Formula; System; Theory; Remark; Result
atomic Si adsorbed on Si/Ti-terminated Ti5Si3(0001); -; rev-vdW-DF2; the program warned about an electronic state; "q_Bader(ads) -0.76 e; work-function difference between the surface with and without the adsorbate, one adsorbate per 1.44 nm² 0.17 eV; highest harmonic wavenumber of the adsorbate 290 cm-1"
Br₂ on OH/H-terminated Si(100)-(2×1), one of each per dimer, with the OH groups all on one side of the dimer row; adsorbed as the whole molecule, 0.85 per square nanometre; r²SCAN+rVV10; at best metastable, as a reacted form is lower in r2SCAN+rVV10; "total Bader charge summed over the adsorbate atoms, net of nuclear charge -0.07 e; adsorbate-induced shift of the vacuum level 0.28 eV"
octafluorocyclobutane adsorbed on α-quartz SiO2(0001) with 9.7 geminal silanols per nm²; adsorbed as the whole molecule, 0.70 per square nanometre; r²SCAN+rVV10; -; "total Bader charge summed over the adsorbate atoms, net of nuclear charge -0.02 e; adsorbate-induced shift of the vacuum level -0.06 eV"
N₂ adsorbed on the (0001) face of β-Si₃N₄ carrying 6.0 × 10¹⁴ cm⁻² OH and 6.0 × 10¹⁴ cm⁻² NH; adsorbed as the whole molecule, 0.67 per square nanometre; r²SCAN+rVV10; the surface is metastable, as it has a lower form; "total Bader charge summed over the adsorbate atoms, net of nuclear charge 0.00 e; adsorbate-induced shift of the vacuum level -0.01 eV"
CCHCCH2O adsorbed on Ru(10-11); -; rev-vdW-DF2; -; "q_Bader(ads) -1.23 e; work-function difference between the surface with and without the adsorbate, one adsorbate per 0.93 nm² -0.58 eV; highest harmonic wavenumber of the adsorbate 3008 cm-1"
CH₂C(C)OH_ads on rhodium (211); -; rev-vdW-DF2; -; "q_Bader(ads) -0.31 e; work-function difference between the surface with and without the adsorbate, one adsorbate per 1.07 nm² -0.22 eV; highest harmonic wavenumber of the adsorbate 3263 cm-1"
atomic S adsorbed on bare α-Al2O3(0001); coverage 0.73 per nm²; r²SCAN+rVV10; -; "total Bader charge summed over the adsorbate atoms, net of nuclear charge -0.31 e; adsorbate-induced shift of the vacuum level 0.13 eV; magnitude of the net Hirshfeld spin moment on the adsorbate 0.00 μB"
WHO2Cl adsorbed on W(110); -; rev-vdW-DF2; some starts fell apart, so it may be short-lived; "q_Bader(ads) -1.62 e; work-function difference between the surface with and without the adsorbate, one adsorbate per 1.14 nm² 0.06 eV; highest harmonic wavenumber of the adsorbate 1353 cm-1"
CH₂C(O)CC(C)O_ads on molybdenum (321); -; rev-vdW-DF2; -; "q_Bader(ads) -2.97 e; work-function difference between the surface with and without the adsorbate, one adsorbate per 1.11 nm² 0.14 eV; highest harmonic wavenumber of the adsorbate 3010 cm-1"
Ni(CO)₃ adsorbed on the Ni/Si termination of NiSi(111); -; rev-vdW-DF2; some starts fell apart, so it may be short-lived; "q_Bader(ads) -0.80 e; work-function difference between the surface with and without the adsorbate, one adsorbate per 1.16 nm² 0.34 eV; highest harmonic wavenumber of the adsorbate 2032 cm-1"
cyclo[CCHCHCHCHCH] adsorbed on Mo/Si-terminated tetragonal MoSi2(110); -; rev-vdW-DF2; -; "q_Bader(ads) -1.44 e; work-function difference between the surface with and without the adsorbate, one adsorbate per 1.25 nm² -0.33 eV; highest harmonic wavenumber of the adsorbate 3095 cm-1"
HfCl₄ on an initially clean (110) surface of NiAl; adsorbed as the whole molecule, 1.08 per square nanometre; r²SCAN+rVV10; -; "total Bader charge summed over the adsorbate atoms, net of nuclear charge -0.81 e; Δφ upon adsorption 0.04 eV"